| formula | space group | system | method | result |
|---|---|---|---|---|
| AuIn2 | #225 | - | r²SCAN | shear modulus G 23 GPa; Young's modulus of elasticity 61 GPa |
| CoGa3Si2O10 | #18 | - | HSE06 | theoretical Eg^dir 4.11 eV |
| Co21PdAl17Te2 | #107 | - | r²SCAN | largest site-resolved magnetic moment 2.19 μ_B; Js 0.15 T; magnitude of the spin polarisation P at the Fermi energy 18 %; magnetic energy difference ΔE = E_other − EFM (lowest-energy other order) -6 meV per magnetic atom |
| monoclinic tungsten(IV) oxide | #14 | (11-2) face | r²SCAN+U | surface energy per unit area 1.56 J m-2 |
| Li4(BH4)(NH2)3 | I213 | (110) surface | r²SCAN | surface energy per unit area 0.31 J m-2 |
| Au7Hg | #187 | (10-10) face | r²SCAN | surface energy per unit area 0.74 J m-2 |
| Cs2Ag3Cu3Ge8Si6S24 | R3 | - | r²SCAN+rVV10 | theoretical E_gap 2.07 eV |
| Mo3N2 | #194 | (10-10) face | r²SCAN | surface energy per unit area 2.73 J m-2 |